First-principles data

the elementary step CH3NCH2* + * → CH3NCH* + H* on W(110) was studied in rev-vdW-DF2 (remark: not checked against measurements), where its ΔrE for separately adsorbed species equals -0.70 eV.
the gas-phase dissociative ionization e⁻ + Hhfac → hfac⁺ (rearranged) + H + 2 e⁻ (parent molecule: hexafluoroacetylacetone (enol), hfac: the neutral radical of the hexafluoroacetylacetonato ligand) was studied in B2GP-PLYP-D3(BJ)//ωB97X-D3(BJ) (remark: this method's mean absolute error is over its lab check's limit), where its 0 K thermochemical limit for the reaction equals 14.22 eV.
Within r2SCAN, the O atom (of those within 4 Å) whose 1s level changes most at interstitial H (charge -1) in amorphous Ga-Zn mixed oxide with a molar Ga-to-Zn ratio of 2:1 (remark: such values missed their lab check; a learned potential made the glass; most sites include a lasting rearrangement of the glass; most sites probably have a lower form) is found to have a ¹⁷O NMR quadrupolar coupling magnitude abs(C_Q), averaged over 6 sites of 4.29 MHz, a lowest absolute value of C_Q(¹⁷O) across 6 sites of 3.01 MHz, a highest absolute value of C_Q(¹⁷O) across 6 sites of 5.22 MHz and a spread (1 s.d.) in the absolute value of the nuclear quadrupole coupling constant C_Q of ¹⁷O among 6 sites of 1.01 MHz.
Within HSE06 ΔSCF on r2SCAN geometries, Ge(Si)–Na(i) in silicon-I (charge +1, atom: Si with 3 Si at 2.35 to 2.43 Å, 1 Ge at 2.48 Å and 1 Na at 2.79 Å, 2.5 Å from the defect) (remark: such values missed their lab check; one k-point can split like atoms by about 0.3 eV; the frozen core may make Si's shifts 10 to 20% too large) is found to have a ΔBE(Si 2p) vs. defect-free bulk of 0.41 eV.
Within B2GP-PLYP-D3(BJ)//ωB97X-D3(BJ), gaseous MoCl2(PMe3)2 (name: dichlorobis(trimethylphosphine)molybdenum) (remark: the singlet is spin-contaminated, so the true gap may differ much; a ground state's spin is unsure) is found to have a singlet energy relative to the quintet (without ZPE) of 0.18 eV.
Within r2SCAN+rVV10//rev-vdW-DF2, RuCl* → Ru* + Cl* on Al-terminated RuAl(100) (remark: this method puts whole depositions too far uphill) is found to have a ΔrE for separately adsorbed species of 0.13 eV.
Within r2SCAN, the Co(Ge) defect in rutile germanium dioxide (remark: this charge state isn't settled) is found to have a dNN(Co–O) at q = +1 of 1.86 angstrom, a displacement of Co from the lattice site in charge state +1 of 0.00 angstrom, a dNN(Co–O) at q = 0 of 1.87 angstrom, a displacement of Co from the lattice site in charge state 0 of 0.00 angstrom, a dNN(Co–O) at q = -1 of 1.89 angstrom and a displacement of Co from the lattice site in charge state -1 of 0.00 angstrom.
the gas-phase reaction CoCp(CO)(PEt3) → CoCp(CO) + PEt3 was studied in PBE0-D3(BJ), where its d(Co-P) to the leaving ligand in the reactant equals 2.121 angstrom, its summed Wiberg-Mayer bond order to the departing ligand equals 0.64, its relaxed bond stiffness (inverse compliance) of the bond being cleaved equals 205 N/m, its Bader charge of the leaving ligand in the reactant equals 0.26 e and its electronic dissociation energy to unrelaxed fragments equals 176 kJ/mol.
Within r2SCAN+rVV10, the etch step (*O)HfF3 + HCl(g) → *OH + HfClF3(g) (HCl breaking the last Hf-O back bond; once the site has reacted with 2 HF; Hf in place of the reacting Si atom; the site also has a dative bond to *OH) on α-cristobalite SiO2(101) with 4.9 single silanols per nm² (1.63 nm² cell) (remark: the reference surface relaxed to a lower form; the saddle covers only a later part of the step; charges from the smooth valence density) is found to have a Bader charge QB (reacting Hf, TS) of 2.73 e, a Bader charge QB (reacting Cl, TS) of -0.53 e and a Bader charge QB (reacting H, TS) of 0.49 e.
the gas-phase reaction Ga(Me-amd)3 + H2O → Ga(OH)(Me-amd)2 + HMe-amd (Me-amd: N,N'-dimethylacetamidinato) was studied in ωB97M-V//PBE0-D3(BJ) (remark: not checked against measurements; the saddle lies below the separated products; the reactants first form a complex; the barrier from the reactants' complex may be much higher), where its apparent enthalpy barrier of the single step at 298 K, relative to infinitely separated reactants equals -50.9 kJ/mol, its activation Gibbs energy ΔG‡ at 298 K and 1 bar for a single step, with separated reactants as the zero of energy equals 12 kJ/mol, its activation Gibbs energy ΔG‡ at 500 K and 1 bar for a single step, with separated reactants as the zero of energy equals 52 kJ/mol and its activation Gibbs energy ΔG‡ at 700 K and 1 bar for a single step, with separated reactants as the zero of energy equals 91 kJ/mol.
gaseous MoO2(OMe) (name: methoxodioxomolybdenum) was studied in ωB97X-D3(BJ), where its zero point energy (ZPE) equals 1.308 eV, its lowest normal-mode frequency (harmonic) equals 56 cm-1 and its highest harmonic frequency equals 3141 cm-1.
Within r2SCAN, a Zn atom (bonded to 4 O; 3.13 Å from the defect) at interstitial H (charge -1; as H on metal; nearest metals In at 1.9 Å, In at 2.0 Å, Zn at 3.1 Å, Zn at 3.2 Å and In at 3.3 Å) in amorphous 2:1:2 indium-gallium-zinc oxide (remark: not checked against measurements; a learned potential made the glass; the structure isn't a minimum in HSE06; usually not the lowest form at this charge; without the cell's charged background, about 0.2 eV higher per unit of positive charge; with the core hole its sign may differ) is found to have a Zn 1s BE shift (initial state only) vs. mean Zn BE of the defect-free film of 0.06 eV and an initial-state contribution to the Zn 1s binding energy shift, referenced to the same atom with no defect present of -0.05 eV.
Within ωB97M-V//r2SCAN+rVV10, the reaction Ge-H* + BCl3 → Ge-BCl2* + HCl (ligand exchange on a hydrogen-ended surface) on Ge(100)-(2×1):H, one H per surface dimer atom (1.28 nm² cell) (remark: not checked against measurements) is found to have an adsorption energy before reaction (negative if bound) of -0.24 eV, a net reaction energy including product desorption, from separated reactants to separated products of 0.48 eV, a reaction energy from separated reactants to adsorbed products, before desorption of 0.26 eV and an energy cost of desorbing the gaseous product from the surface of 0.21 eV.
gaseous CHFClI (name: chlorofluoroiodomethane) was studied in ωB97M-V//ωB97X-D3(BJ), where its E(cation//cation) − E(cation//neutral) equals -0.21 eV.
A surface Al atom (bonded to 2 F and 3 O, and to Cl of the adsorbate; 3.3 Å below the adsorbate-free surface's top heavy atom) beside intact adsorbed TiCl4 on amorphous Al2O3 with a surface fluorine density of 7.2 nm⁻² (coverage 0.90 per nm²) was studied in r2SCAN on r2SCAN+rVV10 geometries (remark: one small patch, and a learned potential made the glass; the surface is metastable, as it has a lower form; partly dissociated, with a bond stretched by over 18%; a bond of the surface opens), where its Al Bader charge (ground state) equals 2.52 e and its Bader charge on core-ionised Al, counting the hole's positive charge equals 2.96 e.
Within r2SCAN, an O atom (bonded to 4 Zn; 2.78 Å from the defect) at an O vacancy holding two H (charge 0; as two H on metals; the missing O was bonded to 2 In and 2 Zn; nearest metals Zn at 1.9 Å, In at 2.1 Å, In at 2.2 Å, Zn at 3.0 Å and Zn at 3.3 Å) in amorphous In-Zn mixed oxide with a molar In-to-Zn ratio of 1:2 (remark: such values missed their lab check; a learned potential made the glass; the sign means little, as η is near 1) is found to have a ¹⁷O C_Q of 1.24 MHz and an asymmetry ηQ of the quadrupole coupling tensor of 1.